Calculations on the point defect C(O) in o-HfO2 [Pca21, #29] (charge -1, spin 1/2, on the O site with 4 Hf at a mean 2.18 Å, about C1 symmetry, nucleus: O with 3 Hf at 2.09 to 2.12 Å, 4.26 Å from the atom with the most spin) with DFT-HSE06 (remark: the electron may be partly the host's own) yield a ¹⁷O principal hyperfine coupling constant (smallest in magnitude) of -7.20 MHz, a ¹⁷O A-tensor eigenvalue of intermediate magnitude of -7.26 MHz, an oxygen-17 hyperfine interaction tensor eigenvalue farthest from zero of -15.2 MHz and a core-polarization contribution to the ¹⁷O isotropic hyperfine coupling constant of 2.08 MHz.

Calculations on the (H(i)–Mg(Si)) defect complex in α-quartz SiO2 (charge 0, spin 1/2, about C1 symmetry, nucleus: O with 1 Si at 1.61 Å and 1 Mg at 1.89 Å, with the most spin) with DFT-HSE06 yield a ¹⁷O principal hyperfine coupling constant (smallest in magnitude) of 44.6 MHz, a ¹⁷O A-tensor eigenvalue of intermediate magnitude of 46.0 MHz, an oxygen-17 hyperfine interaction tensor eigenvalue farthest from zero of -183 MHz and a core-polarization contribution to the ¹⁷O isotropic hyperfine coupling constant of 63.8 MHz.